With rev-vdW-DF2//r2SCAN+rVV10, we obtain for the reaction [C2H5S]* + Ru(EtCp)2 → EtCp* + [C2H5S]Ru(EtCp) (Ru(EtCp)2 = bis(ethylcyclopentadienyl)ruthenium) at a full inhibitor layer of diethyl disulfide (bound by Et2S2 → 2 C2H5S*; 2.5 per nm²) on pristine Ru(0001) (1.57 nm² cell) (remark: not checked against measurements; from a constrained structure, not a true saddle) a transition-state energy (relative to the separated reactants) of 3.66 eV and an activation barrier (from the adsorbed state) of 4.15 eV. Calculations on the reaction La-O + H2O → La-OH + H-O of one molecule with one La-O bond in LaAlO₃ (amorphous) (at one 2.5 Å bond picked for a low transition state, with the attacked La bonded to 6 O, and the leaving O to 1 Al and 3 La at angles of 91°, 111° and 141° to the bond) with rev-vdW-DF2 on r2SCAN+rVV10 geometries (remark: barely checked against measurements; a learned potential made the glass; other bonds change too; probably about 0.2 eV too low, to judge by coupled cluster on molecules; the search is unsure in glasses with a metal; the attacked bond doesn't fully break) yield a transition-state energy (relative to the free gas and the empty glass) of -0.69 eV. Calculations on the reaction [C2H3O2]* + Ru(chd)(CO)3 → [C2H3O2]Ru(chd)(CO)2* + CO (Ru(chd)(CO)3 = tricarbonyl(1,3-cyclohexadiene)ruthenium) at a full inhibitor layer of acetic acid (bound by AcOH + OH* → C2H3O2* + H2O; 3.4 per nm²) on amorphous SiO2 with 4.1 OH per nm² (1.45 nm² cell) with r2SCAN+rVV10 (remark: not checked against measurements; from a constrained structure, not a true saddle; one patch of a glass that a learned potential made; the slab has a lower form) yield a transition-state energy (relative to the separated reactants) of 1.01 eV and an activation barrier (from the adsorbed state) of 1.75 eV. With HSE06-D3(BJ)//r2SCAN+rVV10, we obtain for the reaction N-H* + Ru(EtCp)2 → N-Ru(EtCp)* + EtCpH (Ru(EtCp)2 = bis(ethylcyclopentadienyl)ruthenium) at a full inhibitor layer of methanesulfonic acid (bound by MeSO3H + NH2* → CH3SO3* + NH3; 3.4 per nm²), less one molecule per cell, on a-Si₃N₄ surface bearing 4.3 NH₂ groups and 4.3 NH groups per nm² (1.16 nm² cell) (remark: not checked against measurements; a spectator ligand has slipped on or left its metal; an unconfirmed saddle; its edge-sharing tetrahedra may be unusually reactive; one patch of a glass that a learned potential made; the slab has a lower form) a transition-state energy (relative to the separated reactants) of 2.68 eV, an activation barrier (from the adsorbed state) of 3.66 eV and a shift of the transition-state energy by the inhibitor (inhibited less uninhibited surface, each at its best site) of 1.00 eV. With r2SCAN+rVV10, we obtain for the reaction WF6 → WF5* + F* on bare Mo(110) (1.12 nm² cell) (remark: this method missed its lab check on barriers; a higher saddle may lie on the way; a lower path may exist) a transition-state energy (relative to the separated reactants) of -2.17 eV. Calculations on the reaction WCl5 → WCl4* + Cl* at a full inhibitor layer of acetic acid (bound by AcOH → C2H3O2* + ½ H2; 5.6 per nm²) on bare TiN(100) (1.78 nm² cell) with optB88-vdW//r2SCAN+rVV10 (remark: not checked against measurements; a higher saddle may lie on the way) yield a transition-state energy (relative to the separated reactants) of 1.57 eV and a shift of the transition-state energy by the inhibitor (inhibited less uninhibited surface, each at its best site) of 6.03 eV. With rev-vdW-DF2//r2SCAN+rVV10, we obtain for the reaction Ru(tmm)(CO)3 → Ru(tmm)(CO)2* + CO (Ru(tmm)(CO)3 = tricarbonyl(trimethylenemethane)ruthenium) at a full inhibitor layer of bis(dimethylamino)dimethylsilane (bound by SiMe2(NMe2)2 + H* → SiC4H12N* + C2H7N; 1.8 per nm²), less one molecule per cell, on amorphous Al2O3 with 7.2 OH per nm² (1.11 nm² cell) (remark: not checked against measurements; an unconfirmed saddle; one patch of a glass that a learned potential made; the slab has a lower form) a transition-state energy (relative to the separated reactants) of 0.88 eV, an activation barrier (from the adsorbed state) of 1.56 eV and a shift of the transition-state energy by the inhibitor (inhibited less uninhibited surface, each at its best site) of 0.01 eV. With r2SCAN+rVV10, we obtain for the reaction O-H* + MoO2Cl2 → O-MoO2Cl* + HCl at a full inhibitor layer of acetic acid (bound by AcOH + OH* → C2H3O2* + H2O; 5.7 per nm²), less one molecule per cell, on wurtzite CoO(0001) with 5.7 bridging OH per nm² (a model of cobalt's native oxide) (1.40 nm² cell) (remark: not checked against measurements; a higher saddle may lie on the way) a transition-state energy (relative to the separated reactants) of -1.03 eV, an activation barrier (from the adsorbed state) of 0.82 eV and a shift of the transition-state energy by the inhibitor (inhibited less uninhibited surface, each at its best site) of 0.61 eV.